Calculated properties

| Crystal | Symmetry | System | Theory | Result |
|---|---|---|---|---|
| monoclinic Zn6S4SeTe | Cm | neutral zinc vacancy (site 5 of 6), 36-atom host supercell, chemical potentials taken from the elemental phases | r2SCAN | E_form 3.71 eV |
| monoclinic ordered In0.375Ga0.625As | Pm | - | r2SCAN | a-axis lattice constant 7.157 Å; length of lattice vector b 4.120 Å; cell length c 13.67 Å |